First-principles data

| crystal | symmetry | functional | remark | result |
|---|---|---|---|---|
| intermetallic Sc3Al | Immm | r2SCAN | - | ρλ figure of merit along the worst transport axis 18.6 ×10⁻¹⁶ Ω m² |
| Zr3Au2Al4 | C2/m | r2SCAN | metallic, and in good metals electrons carry most of the heat | bulk modulus divided by modulus of rigidity 1.84; longitudinal wave velocity 5.33 km/s; S-wave velocity VS 2.99 km/s; average acoustic velocity 3.33 km/s; Debye temperature 376 K; minimal lattice thermal conductivity (k_min) 0.91 W/m·K |